* zinc-blende ZnSe (space group F-43m), N on Se's site next to a vacancy of Se, charge -1: DFT-r2SCAN (remark: such values missed their lab check, which had only other elements) initial-state Zn 2p binding-energy shift from the perfect crystal (one atom 1.6 Å from the defect's centre) -0.24 eV, initial-state Zn 2p binding-energy shift from the perfect crystal (mean over 2 atoms 2.8 Å from the defect's centre) -0.74 eV, initial-state Zn 2p binding-energy shift from the perfect crystal (mean over 2 atoms 2.9 Å from the defect's centre) -0.15 eV, initial-state Se 3d binding-energy shift from the perfect crystal (mean over 2 atoms 3.2 Å from the defect's centre) -0.37 eV, initial-state Zn 2p binding-energy shift from the perfect crystal (one atom 3.7 Å from the defect's centre) -0.14 eV, initial-state Zn 2p binding-energy shift from the perfect crystal (one atom 3.9 Å from the defect's centre) -0.65 eV